Within BEEF-vdW on rev-vdW-DF2 geometries, an ordered monolayer of the carboxylic acid C5H10O2 (R-COOH → RCOO* + ½ H2, R = butyl) on unmodified niobium (110) (remark: not checked against measurements; a small difference, which magnifies errors; at one density or more, a carboxylate has bent over, and binds through its carbon too) is found to have a ΔE per added molecule (3.72 → 4.34 molecules/nm², ΔE < 0 favorable) of -2.2 eV and a ΔE per added molecule (4.34 → 5.21 molecules/nm², ΔE < 0 favorable) of -2.0 eV.

The reaction O-Co(C5H5)* + H2S → O-Co(SH)* + CpH (co-reactant's ligand exchange; following O-H* + CoCp2 → O-Co(C5H5)* + CpH; the grafted Co is bonded to one O and one OH of the surface) on α-cristobalite SiO$_{2}$(101) surface with a single-silanol density of 4.9 nm⁻² (A = 1.63 nm² per surface cell) was studied in HSE06-D3(BJ)//r2SCAN+rVV10 (remark: r2SCAN+rVV10 missed its lab check on barriers; a higher saddle may lie on the way; a spin crossing wasn't calculated; the reference surface isn't in its lowest form), where its activation barrier from the adsorbed state equals 0.98 eV, its reverse barrier from the adsorbed products equals 0.64 eV and its overall energy barrier including desorption (largest rise from any state to a later one) equals 0.98 eV.

the surface reaction CH$_{2}$C(ads) + O(ads) → CHC(ads) + OH(ads) on Rh(100) was studied in harmonic transition-state theory on r2SCAN+rVV10//rev-vdW-DF2 (remark: the same calculation in rev-vdW-DF2 missed its lab check on barriers), where its log10 of the forward rate constant in s⁻¹ at 200 °C, per site at unit coverages equals 4.0, its log10 of the forward rate constant in s⁻¹ at 300 °C, per site at unit coverages equals 5.5, its log10 of the forward rate constant in s⁻¹ at 400 °C, per site at unit coverages equals 6.6 and its log₁₀(k_−1/s⁻¹), reverse step, per site with θ = 1 for each reacting adsorbate, T = 300 °C equals 3.7.

Within r2SCAN, the O–Si complex ($\mathrm{O_{i}}$–$\mathrm{Si_{In}}$) in c-In$_{2}$O$_{3}$ (charge +2, C1 symmetry, atom: the defect's O, with 1 O and 1 Si as neighbours) is found to have a single-atom spring constant k$_{max}$ along the stiffest direction with all other atoms clamped of 31.7 eV/Å², an on-site force constant along the intermediate principal axis (all other atoms fixed) of 15.4 eV/Å² and a smallest eigenvalue of the on-site force-constant matrix with all other atoms held fixed of 4.76 eV/Å².

Within TASK, Sb on Si's site with added H near the interface of nitrided SiO2 on the polar faces of 4H-SiC (interface 1, nitrided SiO$_{2}$ against the Si face ((0001)) of 4H-SiC, 3.1 Å into the 4H-SiC) (remark: one site in one model; a metastable level in HSE06; its depth differs with its charge; the same calculation in HSE06 missed its lab check) is found to have a +2/+1 trap level above the valence band edge of 4H-SiC of 0.66 eV and a +1/0 trap level above the valence band edge of 4H-SiC of 0.59 eV.

The Y–B complex (YAl–BAl) in wurtzite AlN [P6$_{3}$mc, no. 186] (charge -1, spin 1/2, about Cs symmetry, nucleus: Y with 5 N at 2.16 to 2.62 Å, part of the defect, 3.17 Å from the atom with the most spin) was studied in DD-PBE0 on HSE06 geometries, where its site spin magnetisation (Voronoi-cell integration) equals 0.024 electrons.

Within rev-vdW-DF2, the reaction Al(CH3CH(CH2)CH3)3* + CuCl* → Al(CH3CH(CH2)CH3)3Cl* + Cu* on Al/Cu-terminated θ-CuAl2(101) (remark: this method missed its lab check; only an estimate, as no saddle converged) is found to have an energy barrier measured from the isolated adsorbed reactants of 0.51 eV.

Within PBEsol on rescaled r2SCAN geometries, a free-standing 0.97 nm diameter [100] nanowire of Mo$_{3}$Al [Pm-3n, no. 223] (24 atoms per unit cell, composition Al$_{6}$Mo$_{18}$, T = 300 K, transport along the wire axis) (remark: not checked against measurements; functionals differ widely on its moments) is found to have a ballistic quantum conductance at ΔE$_{F}$ = -0.2 eV of 5.58 G₀, a ballistic quantum conductance at ΔE$_{F}$ = -0.1 eV of 5.47 G₀, a ballistic quantum conductance at ΔE$_{F}$ = +0.1 eV of 5.83 G₀ and a ballistic quantum conductance at ΔE$_{F}$ = +0.2 eV of 7.38 G₀.

The etch step Br2(g) → Br (on 1 O) + Br (on 2 Zr), with the surface's O-Zr and Zr-O formed, and O-Zr and Zr-O parted (Br2 breaking its Br-Br bond) on unmodified (001) face of monoclinic-phase ZrO$_{2}$ (surface area of 1.07 nm² per cell) was studied in RPBE//r2SCAN+rVV10 (remark: not checked against measurements; the surface is metastable, as it has a lower form), where its ΔE from the separated reactants to the product equals -0.27 eV.

Within PBEsol on HSE06 geometries, the H–Sc complex ($\mathrm{H_{i}}$–$\mathrm{Sc_{Mg}}$) in MgO [Fm-3m, no. 225] (charge +1, spin 1/2, about C3v symmetry, nucleus: Mg with 1 H at 1.88 Å and 6 O at 2.04 to 2.24 Å, 1.88 Å from the atom with the most spin, mean of 3 alike) (remark: this charge is never the stable one) is found to have a magnesium-25 quadrupole coupling constant eQV_zz/h of 0.48 MHz and a site spin magnetisation (Voronoi-cell integration) of 0.000 electrons.

the protonolysis reaction SiHCl$_{2}$NH$_{2}$(g) + NH$_{3}$(g) → SiHCl(NH$_{2}$)$_{2}$(g) + HCl(g) was studied in ωB97X-D3(BJ), where its length of the new silicon–nitrogen bond in the first reaction product equals 1.70 Å, its Mayer bond order (MBO) of the newly formed Si–N bond in the first product equals 1.23, its Hirshfeld atomic charge of silicon in product 1 equals 0.41 e, its length of the newly formed H–Cl bond in the second product equals 1.28 Å and its MBO(H–Cl) for the new bond in the second product equals 0.99.

Pbca-type antipolar ZrO$_{2}$ with a cation-site Al fraction of 12.5% and a compensating O-site vacancy fraction of 3.12%, dopants filled successively into adjacent cation planes normal to the polar-phase c axis (Zr$_{28}$Al$_{4}$O$_{62}$ supercell, zero stress) was studied in LDA (remark: not checked against measurements; the polar phase is strongly distorted), where its energy above the polar orthorhombic phase (Pca2_1) equals 18.1 meV per formula unit.

Within PBEsol ΔSCF on r2SCAN+rVV10 geometries, a C atom (in C5H4F3O2, which has no bond to the surface; bonded to H and 2 C) of reacted trifluoroacetylacetone (enol) (split into C5H4F3O2 (with no bond to the surface) and H (on N)) on β-Si$_{3}$N$_{4}$ (0001) facet functionalized with NH$_{2}$ at 6.0/nm² and NH at 6.0/nm² (adsorbed at a surface density of 0.67 × 10¹⁴ per cm²) (remark: not checked against measurements; other products may be lower) is found to have a core-level C 1s binding-energy shift (relative to C bonded to H and 2 C in gaseous Htfac) of -2.83 eV.

Within LAK with a full core hole on r2SCAN geometries, an O atom (neighbours In at 2.13 Å (which has 5 O), In at 2.14 Å (5 O), In at 2.14 Å (5 O), In at 2.38 Å (6 O)) in amorphous In-Zn-O with In:Zn = 2:1 (quench 7, defect-free, rearranged to lower energy, 1 eV broadening, energies calibrated to expt. ZnO peak) (remark: not checked against measurements; a learned potential made the glass) is found to have an absolute height of the 1st of 4 peaks in the oxygen K-edge absorption spectrum of 1.18 Mb, an O K-edge absorption cross section at the 2nd of 4 peaks of 0.69 Mb, a σ$_{abs}$ at the 3rd of 4 O K-edge peaks of 0.75 Mb and a photoabsorption cross-section σ at O K-edge peak 4 of 4 of 0.37 Mb.

Within r2SCAN, a substitutional P at the Si of a dangling bond backed by two N and one O, close to the interface between a Si$_{2}$N$_{2}$O overlayer and Si(001) (3.5 angstroms inside the Si$_{2}$N$_{2}$O (amorphous) from interface 1) (remark: one site in one model; not checked against measurements) is found to have a passivation reaction energy (negative if exothermic) exchanging atoms with black P and Si (Fermi level at mid-gap of Si) of 0.29 eV.

Within binary-encounter-Bethe (BEB) theory on G0W0 levels//ωB97X-D3(BJ), gaseous SbMe2(OSiMe3) (name: dimethyl(trimethylsiloxo)antimony) (remark: this method missed its lab check) is found to have a peak total electron-impact ionisation cross-section of 26.0 Å².

An ordered monolayer of the thiol C6H6S (R-SH → RS* + ½ H2, R = phenyl) on bare TiC(100) surface (surface density 3.57 molecules per nm², 1 in each cell) was studied in rev-vdW-DF2 (remark: this kind of calculation missed its lab check), where its z$_{max}$(molecules) − z$_{max}$(uncoated surface), excluding H atoms equals 4.9 Å.

the surface reaction SiH$_{2}$Cl$_{2}$* → SiHCl$_{2}$* + H* over CoSi(100) (Co/Si termination) at an iPr-amd coverage of 1.3 per nm² (1.56 nm² cell, iPr-amd: N,N'-diisopropylacetamidinate) was studied in rev-vdW-DF2 (remark: this method missed its lab check on clean surfaces' barriers; the clean surface's value is doubtful; the clean surface's cell may differ in width), where its coverage-induced shift of the transition-state energy from its clean-surface value, both relative to the gas phase equals -0.16 eV.

Within LAK on r2SCAN geometries, an O atom (neighbours Ga at 1.88 Å (which has 4 O), Ga at 1.90 Å (4 O), Ga at 1.91 Å (4 O); 2.08 Å from the defect) at an O vacancy (charge +2; the missing O was bonded to 3 Ga; nearest metals Ga at 2.0 Å, Ga at 2.1 Å, Ga at 2.2 Å, In at 3.2 Å and Ga at 3.7 Å) in amorphous In-Ga-O with In:Ga = 1:2 (remark: such values missed their lab check; a learned potential made the glass; includes a lasting rearrangement of the glass) is found to have a ¹⁷O NMR quadrupolar coupling parameter C_Q of 6.56 MHz and a quadrupolar asymmetry parameter η$_{Q}$ of 0.27.

the indium vacancy near the interface between Al$_{2}$O$_{3}$ and As-terminated In$_{0.5}$Ga$_{0.5}$As(001) (interface 2 (lower, As-terminated In$_{0.5}$Ga$_{0.5}$As (001) vs Al$_{2}$O$_{3}$), 2.3 Å into In$_{0.5}$Ga$_{0.5}$As, site with 4 As bonds) was studied in HSE06 (remark: one site in one model; one charge is only metastable; includes a wider rearrangement of the stack; this method missed its lab check), where its vertical transition level relative to the valence band maximum of In$_{0.5}$Ga$_{0.5}$As, q = -2 → -3 equals 1.37 eV, its reorganisation energy released in charge state -3 after vertical charge transition from -2 equals 0.11 eV, its vertical transition level relative to the valence band maximum of In$_{0.5}$Ga$_{0.5}$As, q = -3 → -2 equals 0.97 eV, its reorganisation energy released in charge state -2 after vertical charge transition from -3 equals 0.29 eV and its mass-weighted atomic displacement on charge capture or emission, ΔQ (-2/-3) equals 3.4 amu^½ Å.

Within HSE06, Fe on Ga's site next to P on N's site in wurtzite GaN [P63mc] (charge 0, spin 5/2, about C3v symmetry, nucleus: Fe with 3 N at 1.95 Å and 1 P at 2.25 Å, part of the defect and with the most spin) is found to have a site spin magnetisation (Voronoi-cell integration) of 4.014 electrons, a s-orbital spin population in the atom's PAW sphere of 0.019 electrons, an atomic p spin population ρ$_{p}$ (PAW sphere) of 0.093 electrons and a N$_{d}$↑ − N$_{d}$↓ in the atom's PAW sphere of 3.805 electrons.

Within HSE06, extra H atom at an interstitial site near the amorphous HfO$_{2}$/amorphous SiO$_{2}$ interface (0.1 Å from interface 1 in a-HfO$_{2}$, bonded to 1 O for q = +1 and to 1 Si for q = -1) (remark: one site in one model) is found to have a net spin moment of the cell at charge +1 of 0.00 μB, a H–O bond length, the shortest bond of the H atom, in charge state +1 of 1.002 Å and an IAO charge on the hydrogen atom (q = +1) of 0.39 e.

The reaction B(C2H5)2* → BH(C2H5)* + C2H4(g) (β-hydride elimination; the group's β H atom goes to the B atom that bore the alkyl) at the two atoms of one dimer (Si-B(C2H5)2 and Si-H) on otherwise H-terminated Si(001)-(2×1) (in-plane supercell area of 2.36 nm²) was studied in rev-vdW-DF2//r2SCAN+rVV10 (remark: not checked against measurements), where its reaction energy ΔE with the products at infinite separation equals 1.59 eV.

Within LDA on r2SCAN+rVV10 geometries, a shorted capacitor of polar (Pca21) Hf0.5Zr0.5O2 (001) on Ti-ended TiN(111) and under Au(111) (8 cation planes thick, ordered alloy, rock-salt TiN and fcc Au strained to fit the film, abrupt single-domain model, polarization counted from cubic fluorite, at the bottom electrode) (remark: the same calculation in r2SCAN+rVV10 missed its lab check; an electrode reconstructed; includes any change in the interface's bonding) is found to have an n-type Schottky barrier for P away from the electrode relative to P toward it of 0.78 eV.